Simulation summary

gaseous SnH(OMe)2, name: hydridodimethoxotin by binary-encounter-Bethe (BEB) theory on Hartree-Fock orbitals with an ωB97M-V threshold (remark: not checked against measurements) -> total electron-impact ionization cross section at 70 eV 12.4 Å², total electron-impact ionization cross section at 100 eV 12.2 Å², total electron-impact ionization cross section at 200 eV 9.85 Å², total electron-impact ionization cross section at 500 eV 5.86 Å², total electron-impact ionization cross section at 1000 eV 3.57 Å²
gaseous InCl2(NEtMe), name: dichloro(ethylmethylamido)indium by binary-encounter-Bethe (BEB) theory on Hartree-Fock orbitals with an ωB97M-V threshold (remark: not checked against measurements) -> total electron-impact ionization cross section at 70 eV 19.6 Å², total electron-impact ionization cross section at 100 eV 19.2 Å², total electron-impact ionization cross section at 200 eV 15.4 Å², total electron-impact ionization cross section at 500 eV 9.19 Å², total electron-impact ionization cross section at 1000 eV 5.62 Å²
gaseous Se(OH)(OEt), name: ethoxo(hydroxo)selenium by binary-encounter-Bethe (BEB) theory on Hartree-Fock orbitals with an ωB97M-V threshold (remark: not checked against measurements) -> total electron-impact ionization cross section at 70 eV 12.0 Å², total electron-impact ionization cross section at 100 eV 11.9 Å², total electron-impact ionization cross section at 200 eV 9.64 Å², total electron-impact ionization cross section at 500 eV 5.76 Å², total electron-impact ionization cross section at 1000 eV 3.51 Å²
gaseous MoOCl(OMe), name: chloro(methoxo)oxomolybdenum by binary-encounter-Bethe (BEB) theory on Hartree-Fock orbitals with an ωB97M-V threshold (remark: not checked against measurements; Hartree-Fock's electronic state may differ from DFT's) -> total electron-impact ionization cross section at 70 eV 12.3 Å², total electron-impact ionization cross section at 100 eV 12.3 Å², total electron-impact ionization cross section at 200 eV 10.2 Å², total electron-impact ionization cross section at 500 eV 6.17 Å², total electron-impact ionization cross section at 1000 eV 3.79 Å²
gaseous MgMe(NH2), name: amido(methyl)magnesium by binary-encounter-Bethe (BEB) theory on Hartree-Fock orbitals with an ωB97M-V threshold (remark: not checked against measurements) -> total electron-impact ionization cross section at 70 eV 8.93 Å², total electron-impact ionization cross section at 100 eV 8.47 Å², total electron-impact ionization cross section at 200 eV 6.49 Å², total electron-impact ionization cross section at 500 eV 3.70 Å², total electron-impact ionization cross section at 1000 eV 2.22 Å²
gaseous RhCl(CO)3, name: tricarbonylchlororhodium by binary-encounter-Bethe (BEB) theory on Hartree-Fock orbitals with an ωB97M-V threshold (remark: not checked against measurements; Hartree-Fock's electronic state may differ from DFT's) -> total electron-impact ionization cross section at 70 eV 15.2 Å², total electron-impact ionization cross section at 100 eV 15.3 Å², total electron-impact ionization cross section at 200 eV 12.9 Å², total electron-impact ionization cross section at 500 eV 7.99 Å², total electron-impact ionization cross section at 1000 eV 4.95 Å²
gaseous ReBr5, name: rhenium pentabromide by binary-encounter-Bethe (BEB) theory on Hartree-Fock orbitals with an ωB97M-V threshold (remark: not checked against measurements; its ionization threshold is unsure; Hartree-Fock's electronic state may differ from DFT's) -> total electron-impact ionization cross section at 70 eV 23.6 Å², total electron-impact ionization cross section at 100 eV 22.2 Å², total electron-impact ionization cross section at 200 eV 16.8 Å², total electron-impact ionization cross section at 500 eV 9.54 Å², total electron-impact ionization cross section at 1000 eV 5.70 Å²
gaseous SiCl3(dmae), name: trichloro(2-dimethylaminoethoxy)silane by binary-encounter-Bethe (BEB) theory on Hartree-Fock orbitals with an ωB97M-V threshold (remark: not checked against measurements) -> total electron-impact ionization cross section at 70 eV 24.7 Å², total electron-impact ionization cross section at 100 eV 24.2 Å², total electron-impact ionization cross section at 200 eV 19.4 Å², total electron-impact ionization cross section at 500 eV 11.4 Å², total electron-impact ionization cross section at 1000 eV 6.89 Å²
gaseous SiCl2I, name: dichloroiodosilyl radical by binary-encounter-Bethe (BEB) theory on Hartree-Fock orbitals with an ωB97M-V threshold (remark: not checked against measurements) -> total electron-impact ionization cross section at 70 eV 13.8 Å², total electron-impact ionization cross section at 100 eV 12.9 Å², total electron-impact ionization cross section at 200 eV 9.67 Å², total electron-impact ionization cross section at 500 eV 5.41 Å², total electron-impact ionization cross section at 1000 eV 3.21 Å²
gaseous MoCl5, name: molybdenum pentachloride by binary-encounter-Bethe (BEB) theory on Hartree-Fock orbitals with an ωB97M-V threshold (remark: not checked against measurements; its ionization threshold is unsure; Hartree-Fock's electronic state may differ from DFT's) -> total electron-impact ionization cross section at 70 eV 18.4 Å², total electron-impact ionization cross section at 100 eV 17.8 Å², total electron-impact ionization cross section at 200 eV 14.1 Å², total electron-impact ionization cross section at 500 eV 8.18 Å², total electron-impact ionization cross section at 1000 eV 4.94 Å²
gaseous Bi(OtBu)3, name: tris(tert-butoxo)bismuth by binary-encounter-Bethe (BEB) theory on Hartree-Fock orbitals with an ωB97M-V threshold (remark: not checked against measurements) -> total electron-impact ionization cross section at 70 eV 39.2 Å², total electron-impact ionization cross section at 100 eV 38.6 Å², total electron-impact ionization cross section at 200 eV 31.1 Å², total electron-impact ionization cross section at 500 eV 18.4 Å², total electron-impact ionization cross section at 1000 eV 11.2 Å²
gaseous InH3(NHMe2), name: (dimethylamine)trihydridoindium by binary-encounter-Bethe (BEB) theory on Hartree-Fock orbitals with an ωB97M-V threshold (remark: not checked against measurements) -> total electron-impact ionization cross section at 70 eV 13.2 Å², total electron-impact ionization cross section at 100 eV 12.9 Å², total electron-impact ionization cross section at 200 eV 10.3 Å², total electron-impact ionization cross section at 500 eV 6.20 Å², total electron-impact ionization cross section at 1000 eV 3.81 Å²
gaseous ScI2(OH), name: hydroxodiiodoscandium by binary-encounter-Bethe (BEB) theory on Hartree-Fock orbitals with an ωB97M-V threshold (remark: not checked against measurements; Hartree-Fock's electronic state may differ from DFT's) -> total electron-impact ionization cross section at 70 eV 15.3 Å², total electron-impact ionization cross section at 100 eV 14.2 Å², total electron-impact ionization cross section at 200 eV 10.7 Å², total electron-impact ionization cross section at 500 eV 6.05 Å², total electron-impact ionization cross section at 1000 eV 3.62 Å²
gaseous SeH, name: selenium monohydride by binary-encounter-Bethe (BEB) theory on Hartree-Fock orbitals with an ωB97M-V threshold (remark: not checked against measurements) -> total electron-impact ionization cross section at 70 eV 4.64 Å², total electron-impact ionization cross section at 100 eV 4.26 Å², total electron-impact ionization cross section at 200 eV 3.11 Å², total electron-impact ionization cross section at 500 eV 1.70 Å², total electron-impact ionization cross section at 1000 eV 1.00 Å²
gaseous TeCl(SMe), name: chloro(methanethiolato)tellurium by binary-encounter-Bethe (BEB) theory on Hartree-Fock orbitals with an ωB97M-V threshold (remark: not checked against measurements) -> total electron-impact ionization cross section at 70 eV 14.5 Å², total electron-impact ionization cross section at 100 eV 13.5 Å², total electron-impact ionization cross section at 200 eV 10.2 Å², total electron-impact ionization cross section at 500 eV 5.71 Å², total electron-impact ionization cross section at 1000 eV 3.39 Å²
gaseous SiF2(NHMe), name: difluoro(methylamido)silicon by binary-encounter-Bethe (BEB) theory on Hartree-Fock orbitals with an ωB97M-V threshold (remark: not checked against measurements) -> total electron-impact ionization cross section at 70 eV 8.84 Å², total electron-impact ionization cross section at 100 eV 9.01 Å², total electron-impact ionization cross section at 200 eV 7.65 Å², total electron-impact ionization cross section at 500 eV 4.75 Å², total electron-impact ionization cross section at 1000 eV 2.95 Å²
gaseous MoOBr2, name: dibromooxomolybdenum by binary-encounter-Bethe (BEB) theory on Hartree-Fock orbitals with an ωB97M-V threshold (remark: not checked against measurements; Hartree-Fock's electronic state may differ from DFT's) -> total electron-impact ionization cross section at 70 eV 12.6 Å², total electron-impact ionization cross section at 100 eV 12.1 Å², total electron-impact ionization cross section at 200 eV 9.57 Å², total electron-impact ionization cross section at 500 eV 5.61 Å², total electron-impact ionization cross section at 1000 eV 3.40 Å²
gaseous In(CH2SiMe3)Cl2, name: dichloro(trimethylsilylmethyl)indium by binary-encounter-Bethe (BEB) theory on Hartree-Fock orbitals with an ωB97M-V threshold (remark: not checked against measurements) -> total electron-impact ionization cross section at 70 eV 23.5 Å², total electron-impact ionization cross section at 100 eV 22.8 Å², total electron-impact ionization cross section at 200 eV 18.1 Å², total electron-impact ionization cross section at 500 eV 10.6 Å², total electron-impact ionization cross section at 1000 eV 6.45 Å²
gaseous SiCpH3, name: (cyclopentadienyl)silane by binary-encounter-Bethe (BEB) theory on Hartree-Fock orbitals with an ωB97M-V threshold (remark: not checked against measurements) -> total electron-impact ionization cross section at 70 eV 15.0 Å², total electron-impact ionization cross section at 100 eV 14.4 Å², total electron-impact ionization cross section at 200 eV 11.2 Å², total electron-impact ionization cross section at 500 eV 6.47 Å², total electron-impact ionization cross section at 1000 eV 3.90 Å²
gaseous AlI3, name: aluminium triiodide by binary-encounter-Bethe (BEB) theory on Hartree-Fock orbitals with an ωB97M-V threshold (remark: not checked against measurements) -> total electron-impact ionization cross section at 70 eV 17.5 Å², total electron-impact ionization cross section at 100 eV 15.9 Å², total electron-impact ionization cross section at 200 eV 11.4 Å², total electron-impact ionization cross section at 500 eV 6.19 Å², total electron-impact ionization cross section at 1000 eV 3.63 Å²
gaseous SnClI2, name: chlorodiiodotin by binary-encounter-Bethe (BEB) theory on Hartree-Fock orbitals with an ωB97M-V threshold (remark: not checked against measurements) -> total electron-impact ionization cross section at 70 eV 16.6 Å², total electron-impact ionization cross section at 100 eV 15.2 Å², total electron-impact ionization cross section at 200 eV 11.1 Å², total electron-impact ionization cross section at 500 eV 6.09 Å², total electron-impact ionization cross section at 1000 eV 3.59 Å²
gaseous SiBrI2, name: bromodiiodosilyl radical by binary-encounter-Bethe (BEB) theory on Hartree-Fock orbitals with an ωB97M-V threshold (remark: not checked against measurements) -> total electron-impact ionization cross section at 70 eV 16.8 Å², total electron-impact ionization cross section at 100 eV 15.4 Å², total electron-impact ionization cross section at 200 eV 11.2 Å², total electron-impact ionization cross section at 500 eV 6.12 Å², total electron-impact ionization cross section at 1000 eV 3.61 Å²
gaseous PCl2(NEt2), name: dichloro(diethylamino)phosphine by binary-encounter-Bethe (BEB) theory on Hartree-Fock orbitals with an ωB97M-V threshold (remark: not checked against measurements) -> total electron-impact ionization cross section at 70 eV 21.5 Å², total electron-impact ionization cross section at 100 eV 20.9 Å², total electron-impact ionization cross section at 200 eV 16.4 Å², total electron-impact ionization cross section at 500 eV 9.54 Å², total electron-impact ionization cross section at 1000 eV 5.75 Å²
gaseous Sb(SH)3, name: tris(sulfanyl)antimony by binary-encounter-Bethe (BEB) theory on Hartree-Fock orbitals with an ωB97M-V threshold (remark: not checked against measurements) -> total electron-impact ionization cross section at 70 eV 16.1 Å², total electron-impact ionization cross section at 100 eV 14.9 Å², total electron-impact ionization cross section at 200 eV 11.0 Å², total electron-impact ionization cross section at 500 eV 6.07 Å², total electron-impact ionization cross section at 1000 eV 3.59 Å²
gaseous SnMe3(NH2), name: amidotrimethyltin by binary-encounter-Bethe (BEB) theory on Hartree-Fock orbitals with an ωB97M-V threshold (remark: not checked against measurements) -> total electron-impact ionization cross section at 70 eV 15.4 Å², total electron-impact ionization cross section at 100 eV 14.8 Å², total electron-impact ionization cross section at 200 eV 11.5 Å², total electron-impact ionization cross section at 500 eV 6.65 Å², total electron-impact ionization cross section at 1000 eV 4.00 Å²
gaseous TeBr(NH2), name: amidobromotellurium by binary-encounter-Bethe (BEB) theory on Hartree-Fock orbitals with an ωB97M-V threshold (remark: not checked against measurements) -> total electron-impact ionization cross section at 70 eV 11.4 Å², total electron-impact ionization cross section at 100 eV 10.7 Å², total electron-impact ionization cross section at 200 eV 7.99 Å², total electron-impact ionization cross section at 500 eV 4.49 Å², total electron-impact ionization cross section at 1000 eV 2.67 Å²
gaseous SnHBr, name: bromohydridotin by binary-encounter-Bethe (BEB) theory on Hartree-Fock orbitals with an ωB97M-V threshold (remark: not checked against measurements) -> total electron-impact ionization cross section at 70 eV 8.91 Å², total electron-impact ionization cross section at 100 eV 8.09 Å², total electron-impact ionization cross section at 200 eV 5.82 Å², total electron-impact ionization cross section at 500 eV 3.16 Å², total electron-impact ionization cross section at 1000 eV 1.86 Å²
gaseous V(vinyl)Cl3, name: trichloro(vinyl)vanadium by binary-encounter-Bethe (BEB) theory on Hartree-Fock orbitals with an ωB97M-V threshold (remark: not checked against measurements; its ionization threshold is unsure; Hartree-Fock's electronic state may differ from DFT's) -> total electron-impact ionization cross section at 70 eV 16.2 Å², total electron-impact ionization cross section at 100 eV 15.8 Å², total electron-impact ionization cross section at 200 eV 12.6 Å², total electron-impact ionization cross section at 500 eV 7.42 Å², total electron-impact ionization cross section at 1000 eV 4.51 Å²
gaseous GaH2(NHtBu), name: (tert-butylamido)dihydridogallium by binary-encounter-Bethe (BEB) theory on Hartree-Fock orbitals with an ωB97M-V threshold (remark: not checked against measurements) -> total electron-impact ionization cross section at 70 eV 16.4 Å², total electron-impact ionization cross section at 100 eV 16.1 Å², total electron-impact ionization cross section at 200 eV 12.9 Å², total electron-impact ionization cross section at 500 eV 7.77 Å², total electron-impact ionization cross section at 1000 eV 4.80 Å²
gaseous NiF(dmamp), name: (1-dimethylamino-2-methyl-2-propoxo)fluoronickel by binary-encounter-Bethe (BEB) theory on Hartree-Fock orbitals with an ωB97M-V threshold (remark: not checked against measurements; its ionization threshold is unsure; Hartree-Fock's electronic state may differ from DFT's) -> total electron-impact ionization cross section at 70 eV 20.6 Å², total electron-impact ionization cross section at 100 eV 21.0 Å², total electron-impact ionization cross section at 200 eV 18.0 Å², total electron-impact ionization cross section at 500 eV 11.3 Å², total electron-impact ionization cross section at 1000 eV 7.07 Å²
gaseous PH(SiH3), name: hydrido(silyl)phosphorus by binary-encounter-Bethe (BEB) theory on Hartree-Fock orbitals with an ωB97M-V threshold (remark: not checked against measurements) -> total electron-impact ionization cross section at 70 eV 8.68 Å², total electron-impact ionization cross section at 100 eV 7.97 Å², total electron-impact ionization cross section at 200 eV 5.81 Å², total electron-impact ionization cross section at 500 eV 3.19 Å², total electron-impact ionization cross section at 1000 eV 1.88 Å²
gaseous MgCl(OMe), name: chloro(methoxo)magnesium by binary-encounter-Bethe (BEB) theory on Hartree-Fock orbitals with an ωB97M-V threshold (remark: not checked against measurements) -> total electron-impact ionization cross section at 70 eV 10.5 Å², total electron-impact ionization cross section at 100 eV 10.1 Å², total electron-impact ionization cross section at 200 eV 7.93 Å², total electron-impact ionization cross section at 500 eV 4.61 Å², total electron-impact ionization cross section at 1000 eV 2.78 Å²